Simulation summary

We ran rev-vdW-DF2 on Zn in place of one Ni atom in the top plane of the ferromagnetic Ni(100) surface and found that its height of Zn above the clean surface's top atoms is 0.22 Å, its displacement of Zn from the lattice site is 0.22 Å, its distance from Zn to the nearest Ni is 2.50 Å, its Bader charge of Zn is 0.23 e, its change in the slab's magnetic moment is -1.5 μB and its largest displacement of a host atom is 0.03 Å. We ran optB86b-vdW on a 4-layer stack of GaSe in AbbA CaaC AccA CbbC stacking (sites lettered from the bottom, anions in capitals) (remark: not checked against measurements; sensitive to the choice of valence shells) and found that its interlayer binding energy (per interface) is 18.68 meV/Å². When the reaction Hf(NH)F₃* + H* → Hf(NH)F₂* + HF* on the Hf/N-terminated HfN(100) surface is calculated with harmonic transition-state theory on rev-vdW-DF2 (remark: this method missed its lab check on barriers; freeing the products takes more than this barrier; a much lower path may exist; no saddle, and the path may rise further; a reactant or product has no intact minimum), the log10 of the forward rate constant in s⁻¹ (200 °C, per site at unit coverages) is -19.7, the log10 of the forward rate constant in s⁻¹ (300 °C, per site at unit coverages) is -13.9 and the log10 of the forward rate constant in s⁻¹ (400 °C, per site at unit coverages) is -9.8. When the intermediate in the aqueous cleavage of the Si-N bond of Si(OH)3-NH2 (a cluster model of silicon nitride) by F⁻ (6 further explicit waters, etchant at 1 mol/L, associative path; at this point: adduct) is calculated with B3LYP-D4/C-PCM, the Si-N distance (bond to the leaving group) is 1.984 Å, the Si-F distance (new bond) is 1.765 Å and the angle between the new bond and the bond to the leaving group is 170 degrees.